DFT-r2SCAN predicts that neutral Nb_i in ordered TiTa0.5Nb0.5C (space group P3m1, #156) (48-atom cell, from the pure elements) has an energy of formation of 3.60 eV.
DFT-HSE06 predicts that Sb_Sn in HfSn3S7Se (space group R3m, #160) (1 in 12) has a calculated largest eigenvalue gap in the neighborhood of the Fermi level of 0.842 eV and a calculated highest occupied to lowest unoccupied eigenvalue gap of 0.000 eV.
DFT-r2SCAN predicts that the (0 1 0) surface of LaZnAl (space group Pnma, #62) (9.3 Å film) has a work function Φ of 3.38 eV.
DFT-r2SCAN gives Fe2Pd7 (space group Fmmm, #69) a mean atomic volume of 14.5 A^3/atom.